r2SCAN predicts that Fe2GaY6 (Immm) has a D(E_F) of 0.70 per eV per atom.

r2SCAN gives Mn (manganese metal) (P4_132) a D(E_F) of 0.32 per eV per atom.

r2SCAN+rVV10 gives AgSb (Cmcm) a D(E_F) of 0.37 per eV per atom.

r2SCAN predicts that ordered Ta2.5Nb2.5Si3 (Cm) has a D(E_F) of 0.46 per eV per atom.

r2SCAN gives Ag2Mg3Pd2 (C2/m) a D(E_F) of 0.27 per eV per atom.

r2SCAN predicts that AgAu2La4Rh (R-3m) has a D(E_F) of 0.89 per eV per atom.

r2SCAN gives FeNb2Pd9 (P4/mmm) a D(E_F) of 0.30 per eV per atom.

r2SCAN gives ordered AgIn0.5Al0.5 (C2/m) a D(E_F) of 0.31 per eV per atom.